We ran GFN1-xTB (tight binding) on an isolated sheet of Mo3S8W and found that its computed band-gap energy is 1.46 eV. We ran DFT-PBE on monoclinic AlAsGaP in Cm (remark: doubtful: it includes the strain energy of another functional's geometry) and found that its excess enthalpy over a mechanical mixture of Cm GaAlAs2 and Cm GaAlP2 is 1.563 meV per atom. When trigonal C3GeSi4 in P3m1 is calculated with SevenNet-l3i5 (machine-learned potential) (remark: doubtful: it relaxed to a cell whose proportions differ from the given one's by over 8%), the mean atomic volume is 12.4 Å^3/atom. We ran DFT-PBEsol on the (001) surface of Pt2Mo-type VNi2 in Immm (15.0 Å film) and found that its ⟨d_NN⟩ is 2.473 angstrom, its separation of the film's two opposite outermost atomic planes is 13.65 angstrom and its shortest interatomic contact is 2.468 angstrom. When the point defect Se_{Te} in NiAs-type MgTe (1 out of 24) is calculated with rSCAN (remark: doubtful: it includes the strain energy of another functional's geometry), the substitution energy is -0.68 eV. When the point defect B_{Si} (site 4 of 4) in triclinic GeN8Si4Sn in P1 (1 out of 8) is calculated with RPBE, the net magnetic moment of the simulation cell (spin only) is 0.998 μ_B and the highest spin magnetic moment among all atomic sites is 0.136 μ_B. We ran PET-OMat-S+D3(BJ) (machine-learned potential) on rhombohedral BrClNa2 (11-20) in R-3m (8.0 Å slab) and found that its specific surface energy is 0.44 J m⁻². When the neutral point defect v_{S} (next to 3 Sn) in rhombohedral S8Sn3Ti in R-3m (relative to the pure elements, supercell of 24 atoms) is calculated with SCAN (remark: doubtful: it includes the strain energy of another functional's geometry), the ΔE_f is 1.34 eV.